rev-vdW-DF2 gives a neutral La vacancy in La3Pd2Ag in R-3c (24-atom cell, from the pure elements) (remark: doubtful: it includes the strain energy of another functional's geometry) an energy of formation of 2.52 eV.

PBEsol predicts that Ta2W4CN5 in P3m1 has a density of states within about 0.4 eV of the Fermi energy of 0.332 states/eV per atom.

r2SCAN gives a neutral tin-site vacancy in tetragonal SnSi9 in I-4, tetragonal (supercell of 40 atoms) an average outward displacement of the defect's nearest neighbors of -0.167 Å and a largest displacement of a host atom of 0.167 Å.

HSE06 gives a free-standing 2D crystal of monoclinic SnMnSe4 in C2/m, monoclinic (thickness 1 layer) (remark: doubtful) a calculated VBM–CBM gap of 0.53 eV.

r2SCAN gives the (001) surface of monoclinic potassium manganese trifluoride (KMnF3) in P2_1/m, monoclinic (8.8 Å slab) (remark: not the ground state) a VBM depth below vacuum of 4.26 eV.

AM05 predicts that Cd substituting for Cu in BaLaCuO4 in I4mm (1 in 5) (remark: doubtful: it includes the strain energy of another functional's geometry) has a substitution energy E_sub of 0.28 eV.

PBEsol predicts that triclinic Al2MoTi2 in P-1, triclinic has an atomic volume of 15.6 Å³ per atom.

PBEsol gives tantalum-site scandium (site 1 of 3) in monoclinic MoTa6C7 in C2/m, monoclinic (sublattice concentration 1/18) a substitution energy E_sub of -0.83 eV.